At the transition-state theory on ωB97M-V//r2SCAN+rVV10 level, the reaction Mo(C6H6)(C6H6·H)* + H2 → MoH(C6H6)* + C6H6·H2 on amorphous SiO2 with 4.1 OH per nm², carrying the product of O-H* + Mo(C6H6)2 → O-Mo(C6H6)(C6H6·H)* (1.45 nm² slab cell, gas phase at 10 Pa) (remark: not checked against measurements; a lower path may exist; one patch of a glass that a learned potential made; the precursor's own reaction is doubtful; the saddle covers only part of the step; the slab has a lower form) shows a log10 of the net rate per site in s⁻¹, ignoring competing reactions (150 °C) of -9.5, a log10 of the net rate per site in s⁻¹, ignoring competing reactions (250 °C) of -6.5, a log10 of the net rate per site in s⁻¹, ignoring competing reactions (350 °C) of -4.9 and a log10 of the net rate per site in s⁻¹, ignoring competing reactions (450 °C) of -3.8.